Computed values

According to DD-r2SCAN, interstitial F in monoclinic HfO2 (P21/c) (net spin 2 μB at charge +1 and 1 μB at charge 0, in a metastable form at charge 0) (remark: the same atoms are lower as another defect; from an extrapolated curve; such values missed their lab check) has a relaxation energy (charge +1, from the geometry of charge 0) of 1.37 eV and a Huang Rhys factor (charge +1, from the geometry of charge 0) of 42.